Compound  Case  Theory  Remark  Result
uncovered (0001) face of ruthenium  C atom (bonded to 3 H and C; one of 3 alike) of intact adsorbed tBuNH2, surface concentration Γ = 0.99 nm⁻²  r2SCAN+rVV10  -  shortest bond length C-H 1.09 Å; longest bond length C-H 1.10 Å; bond length C-C 1.52 Å; height above the adsorbate-free surface's top heavy atom 3.2 Å
amorphous SiO2 with 4.1 OH per nm²  C atom (in C6H14NSi; bonded to 2 H, N and C; one of 2 alike) of the adsorbed product of the step O-H* + SiMe3(NC4H8) → O-SiMe2(NC4H8)* + CH4, coverage 0.69 per nm²  r2SCAN+rVV10  one small patch, and a learned potential made the glass; the surface is metastable, as it has a lower form; the product may have lower forms  shortest bond length C-H 1.09 Å; longest bond length C-H 1.10 Å; bond length C-N 1.50 Å; bond length C-C 1.53 Å; height above the adsorbate-free surface's top heavy atom -0.9 Å
Mo(110), with half a layer of O in threefold hollows (2×1)  C atom (bonded to 2 H and 2 C; one of 2 alike) of intact adsorbed BuOH, coverage 0.89 per nm²  r2SCAN+rVV10  -  shortest bond length C-H 1.09 Å; longest bond length C-H 1.10 Å; bond length C-C 1.52 Å; height above the adsorbate-free surface's top heavy atom 3.0 Å
β-Si₃N₄(0001) termination carrying 6.0 NH₂ + 6.0 NH per nm²  C atom (in CH3AlCl; bonded to 3 H and Al) of the adsorbed product of the step N-H* + AlMe2Cl → N-AlMeCl* + CH4, surface concentration Γ = 0.67 nm⁻²  r2SCAN+rVV10  the product may have lower forms  shortest bond length C-H 1.09 Å; longest bond length C-H 1.10 Å; bond length C-Al 1.99 Å; height above the adsorbate-free surface's top heavy atom 1.9 Å
amorphous Al₂O₃ with 7.2 OH groups/nm²  C atom (in C8H25MoN4; bonded to 3 H and N; one of 8 alike) of reacted Mo(NMe2)4 (turned into C8H25MoN4 (with H from the slab, on O)), surface concentration Γ = 0.90 nm⁻²  r2SCAN+rVV10  one small patch, and a learned potential made the glass; the surface is metastable, as it has a lower form; other products may be lower  shortest bond length C-H 1.09 Å; longest bond length C-H 1.10 Å; bond length C-N 1.46 Å; height above the adsorbate-free surface's top heavy atom 3.6 Å
bare hexagonal La2O3(0001)  C atom (in C6H18HfN3; bonded to 3 H and N; one of 6 alike) of the adsorbed product of the step Hf(NMe2)4 → Hf(NMe2)3* + NMe2*, coverage 0.83 per nm²  r2SCAN+rVV10  the product may have lower forms  shortest bond length C-H 1.09 Å; longest bond length C-H 1.10 Å; bond length C-N 1.45 Å; height above the adsorbate-free surface's top heavy atom 4.5 Å
clean AlN(10-10)  C atom (in C2H6N; bonded to 3 H and N; C-N 1.47 Å) of the adsorbed product of the step Hf(NMe2)4 → Hf(NMe2)3* + NMe2*, surface concentration Γ = 1.08 nm⁻²  r2SCAN+rVV10  the product may have lower forms  shortest bond length C-H 1.08 Å; longest bond length C-H 1.10 Å; height above the adsorbate-free surface's top heavy atom 2.6 Å
gaseous bis(dimethylamino)dimethylsilane (SiMe2(NMe2)2)  C atom (bonded to 3 H and N; one of 4 alike), one molecule in free space  r2SCAN+rVV10  -  shortest bond length C-H 1.09 Å; longest bond length C-H 1.10 Å; bond length C-N 1.45 Å
clean TiN(100)  C atom (bonded to 3 H and C; one of 2 alike) of intact adsorbed acetylacetone (enol), surface concentration Γ = 0.86 nm⁻²  r2SCAN+rVV10  -  shortest bond length C-H 1.09 Å; longest bond length C-H 1.10 Å; bond length C-C 1.52 Å; height above the adsorbate-free surface's top heavy atom 3.1 Å
bare Si(100) slab with p(2×2) dimer buckling  C atom (bonded to 3 H and N; C-N 1.46 Å) of intact adsorbed HfCp(NMe2)3, surface concentration Γ = 0.85 nm⁻²  r2SCAN+rVV10  partly dissociated, with a bond stretched by over 18%  shortest bond length C-H 1.08 Å; longest bond length C-H 1.10 Å; height above the adsorbate-free surface's top heavy atom 2.6 Å
4H-SiC(0001) surface with each topmost Si atom capped by one H atom  C atom (in C6H18HfN3; bonded to 3 H and N; one of 6 alike) of the adsorbed product of the step Si-H* + Hf(NMe2)4 → Si-Hf(NMe2)3* + HNMe2, surface concentration Γ = 1.02 nm⁻²  r2SCAN+rVV10  the product may have lower forms  shortest bond length C-H 1.09 Å; longest bond length C-H 1.10 Å; bond length C-N 1.45 Å; height above the adsorbate-free surface's top heavy atom 4.3 Å
hydroxylated monoclinic HfO2(-111), with 2.3 terminal OH and 2.3 bridging OH per nm²  C atom (in C9H24HfN3O3; bonded to 3 H and N; one of 3 alike) of the adsorbed product of the step O-Hf(NEtMe)3* + O3 → O-Hf(NEtMe)2(NMeCHMe-OOOH)* (earlier: Hf(NEtMe)4 binds at O-H and loses NEtMe as HNEtMe), coverage 0.76 per nm²  r2SCAN+rVV10  the product may have lower forms  shortest bond length C-H 1.09 Å; longest bond length C-H 1.10 Å; bond length C-N 1.45 Å; height above the adsorbate-free surface's top heavy atom 4.0 Å
uncovered (110) face of tungsten  C atom (bonded to 3 H and O; one of 4 alike) of intact adsorbed Hf(OMe)4, surface concentration Γ = 0.88 nm⁻²  r2SCAN+rVV10  -  shortest bond length C-H 1.09 Å; longest bond length C-H 1.10 Å; bond length C-O 1.42 Å; height above the adsorbate-free surface's top heavy atom 3.2 Å
uncovered (111) face of iridium  C atom (bonded to 2 H and 2 C; one of 2 alike) of intact adsorbed Ru(EtCp)2, surface concentration Γ = 0.98 nm⁻²  r2SCAN+rVV10  partly dissociated, with a bond stretched by over 18%; at best metastable, as a reacted form is lower  shortest bond length C-H 1.09 Å; longest bond length C-H 1.10 Å; shortest bond length C-C 1.50 Å; longest bond length C-C 1.52 Å; height above the adsorbate-free surface's top heavy atom 5.0 Å
uncovered (111) face of rhodium  C atom (in CH3; bonded to 3 H, and to 3 Rh of the surface) of reacted GaMe3 (split into CH3Ga (on Rh) and 2 × CH3 (on Rh)), surface concentration Γ = 1.01 nm⁻²  r2SCAN+rVV10  other products may be lower  shortest bond length C-H 1.11 Å; longest bond length C-H 1.12 Å; shortest bond length C-Rh (to the surface) 2.22 Å; longest bond length C-Rh (to the surface) 2.27 Å; height above the adsorbate-free surface's top heavy atom 1.7 Å
uncovered (0001) face of cobalt  C atom (in C4H10Ga; bonded to 2 H, C and Ga; one of 2 alike) of reacted GaEt3 (split into C4H10Ga (on Co) and C2H5 (on Co)), surface concentration Γ = 1.19 nm⁻²  r2SCAN+rVV10  other products may be lower  shortest bond length C-H 1.09 Å; longest bond length C-H 1.10 Å; bond length C-C 1.53 Å; bond length C-Ga 2.01 Å; height above the adsorbate-free surface's top heavy atom 3.2 Å
bare non-crystalline InGaZnO₄  C atom (bonded to 3 H and N; one of 8 alike) of intact adsorbed Zr(NMe2)4, surface concentration Γ = 0.86 nm⁻²  r2SCAN+rVV10  one small patch, and a learned potential made the glass; partly dissociated, with a bond stretched by over 18%  shortest bond length C-H 1.09 Å; longest bond length C-H 1.10 Å; bond length C-N 1.47 Å; height above the adsorbate-free surface's top heavy atom 0.8 Å
clean C54-TiSi₂(001)  C atom (in C2H6Ga; bonded to 3 H and Ga, and to Ti of the surface; one of 2 alike) of reacted GaMe3 (split into C2H6Ga (on Si and Ti) and CH3 (on Si and Ti)), surface concentration Γ = 0.64 nm⁻²  r2SCAN+rVV10  the thin slab distorts; the surface is metastable, as it has a lower form; other products may be lower  shortest bond length C-H 1.09 Å; longest bond length C-H 1.11 Å; bond length C-Ga 2.01 Å; bond length C-Ti (to the surface) 2.74 Å; height above the adsorbate-free surface's top heavy atom 2.7 Å
OH- and H-passivated Ge(100)-2×1 (one of each per dimer, OH lining one side of the row and H the other)  C atom (in C9H24HfN3; bonded to 3 H and N; one of 3 alike) of the adsorbed product of the step O-H* + Hf(NEtMe)4 → O-Hf(NEtMe)3* + HNEtMe, surface concentration Γ = 0.78 nm⁻²  r2SCAN+rVV10  the product may have lower forms  shortest bond length C-H 1.09 Å; longest bond length C-H 1.10 Å; bond length C-N 1.45 Å; height above the adsorbate-free surface's top heavy atom 4.4 Å
hydroxylated wurtzite ZnO(0001) (5.6 bridging OH/nm²)  C atom (in C6H18HfN3; bonded to 3 H and N; one of 6 alike) of the adsorbed product of the step O-H* + Hf(NMe2)4 → O-Hf(NMe2)3* + HNMe2, surface concentration Γ = 0.92 nm⁻²  r2SCAN+rVV10  the slab has an unscreened polarization field; the product may have lower forms  shortest bond length C-H 1.09 Å; longest bond length C-H 1.10 Å; bond length C-N 1.45 Å; height above the adsorbate-free surface's top heavy atom 4.1 Å
Si₀.₅Ge₀.₅(100) with every Si–Ge dimer saturated by OH (on Si) and H (on Ge), adjacent dimers in a row oppositely oriented  C atom (in C3H9Si; bonded to 3 H and Si; one of 3 alike) of the adsorbed product of the step O-H* + SiMe3(NMe2) → O-SiMe3* + HNMe2, surface concentration Γ = 0.82 nm⁻²  r2SCAN+rVV10  one random arrangement of the alloy; the product may have lower forms  shortest bond length C-H 1.09 Å; longest bond length C-H 1.10 Å; bond length C-Si 1.87 Å; height above the adsorbate-free surface's top heavy atom 0.8 Å
uncovered (111) face of copper  C atom (in C6H15InN; bonded to 2 H and 2 C) of reacted (3-dimethylaminopropyl)dimethylindium (split into C6H15InN (on Cu) and CH3 (on Cu)), surface concentration Γ = 1.14 nm⁻²  r2SCAN+rVV10  other products may be lower  shortest bond length C-H 1.10 Å; longest bond length C-H 1.11 Å; shortest bond length C-C 1.51 Å; longest bond length C-C 1.52 Å; height above the adsorbate-free surface's top heavy atom 3.0 Å
hydroxylated monoclinic ZrO₂ (-111) facet with 4.5 μ-OH groups per nm²  C atom (in C6H18N3O3Zr; bonded to 2 H, N and O) of the adsorbed product of the step O-Zr(NMe2)3* + O3 → O-Zr(NMe2)2(NMeCH2-OOOH)* (earlier: Zr(NMe2)4 binds at O-H and loses NMe2 as HNMe2), surface concentration Γ = 0.75 nm⁻²  r2SCAN+rVV10  the product may have lower forms  shortest bond length C-H 1.09 Å; longest bond length C-H 1.10 Å; bond length C-N 1.43 Å; bond length C-O 1.45 Å; height above the adsorbate-free surface's top heavy atom 1.7 Å
pristine CoSi₂(111) terminated by a complete Si–Co–Si triple layer  C atom (bonded to 2 H, N and C; one of 4 alike) of intact adsorbed SiH2(NEt2)2, surface concentration Γ = 0.91 nm⁻²  r2SCAN+rVV10  partly dissociated, with a bond stretched by over 18%; at best metastable, as a reacted form is lower  shortest bond length C-H 1.09 Å; longest bond length C-H 1.10 Å; bond length C-N 1.48 Å; bond length C-C 1.51 Å; height above the adsorbate-free surface's top heavy atom 2.8 Å